Q: What does HSE06 give for Pt on Zr's site in ZrO2 [Pca21] (remark: spin-orbit coupling matters here, and is left out; less sure for a partly filled d or f shell; the carriers may be the host's own; a charge may not be stable; the host's gap may be too narrow)?
A: The (+2/+1) charge transition level above the VBM is 0.34 eV and the (+2/+1) charge transition level below the CBM is 5.19 eV.

Q: What does HSE06 on r2SCAN geometries give for an interstitial Al atom in amorphous hydrogenated silicon carbonitride, a-SiCN:H, containing 21 at.% H (most stable site in each amorphous cell, cell-averaged) (remark: not checked against measurements; the glass is a bond-switching model; the guest binds to a flaw of the glass in some cells; an electronic state is unsure)?
A: The (+1/0) charge transition level above the VBM is 1.60 eV.

Q: What does G0W0@r2SCAN + r2SCAN relaxation energies give for B incorporated on the O sublattice in baddeleyite-type HfO₂ (4e Wyckoff site with mixed coordination by hafnium (3) and oxygen (1), ⟨d⟩ = 2.19 Å over all neighbours) (remark: an unsure finite-size correction; the host's gap may be too narrow; not converged with the cell's size; not checked against measurements)?
A: The (+5/+3) charge transition level above the VBM is 3.15 eV.

Q: What does G0W0@r2SCAN + r2SCAN relaxation energies give for K incorporated on the Si sublattice in 4H-SiC [P6₃mc] (site 2a, first coordination shell 4 × C, average site–C distance 1.88 Å) (remark: an unsure finite-size correction; the host's gap may be too narrow; not converged with the cell's size; not checked against measurements)?
A: The (-2/-3) charge transition level above the VBM is 2.67 eV.